InGa4As2Sb3 in I-4m2, #119 by DFT (LDA) (remark: doubtful: it includes the strain energy of another functional's geometry) -> heat of formation -0.13 eV atom⁻¹